{"compound": "AgCuAl2Se4", "space_group": "I-4", "method": "r2SCAN", "mean atomic volume [Å³ per atom]": 23.0}
{"compound": "pyrite-type MgSe2", "method": "r²SCAN+rVV10", "mean atomic volume [Å³ per atom]": 22.2}